- clean Si(100)-p(2×2) with buckled dimers, surface Si atom (bonded to 3 Si, and to O of the adsorbate; 0.3 Å below the adsorbate-free surface's top heavy atom; one of 2 alike) beside reacted H2O2 (split into 2 × OH (on Si)), areal coverage of 0.85 per square nanometer: r2SCAN+rVV10 (remark: other products may be lower) shortest bond length Si-Si 2.36 Å, longest bond length Si-Si 2.40 Å, bond length Si-O (to the adsorbate) 1.67 Å
- bare TiSi2 (001) substrate (C54 phase), surface Si atom (bonded to 3 Si and 4 Ti, and to C of the adsorbate; 0.1 Å above the adsorbate-free surface's top heavy atom; one of 2 alike) beside intact adsorbed C2H4, areal coverage of 0.64 per square nanometer: r2SCAN+rVV10 (remark: the thin slab distorts; the surface is metastable, as it has a lower form) shortest bond length Si-Si 2.54 Å, longest bond length Si-Si 2.58 Å, shortest bond length Si-Ti 2.65 Å, longest bond length Si-Ti 3.05 Å, bond length Si-C (to the adsorbate) 1.96 Å